Simulation summary

When MgZn2-type TmRu₂ is calculated with DFT-LDA, the repulsive spin-fluctuation interaction strength μ_s is 0.22.
We ran DFT-LDA on rhombohedral Rh₃Te₈ (space group R3̄, No. 148) and found that its repulsive spin-fluctuation interaction strength μ_s is 0.06.
When orthorhombic Sc₄SbTe₃ (space group Cmmm, No. 65) is calculated with DFT-LDA, the repulsive spin-fluctuation interaction strength μ_s is 0.16.